Simulation summary

According to DFT (r2SCAN), Ti$_2$FeCo$_3$Sn$_2$ in Pn-3m has a maximum magnetic moment on an individual atom of 1.60 μB, a spontaneous magnetization of 0.31 T, a magnitude of the spin polarization at the Fermi level of 85 % and an energy gain of the FM state over the most stable alternative spin configuration of -21 meV per magnetic atom.
According to r2SCAN+U, Cs8Fe8SnSi15O48 in P1 has a maximum magnetic moment on an individual atom of 3.83 μB and an energy gain of the FM state over the most stable alternative spin configuration of -5 meV per magnetic atom.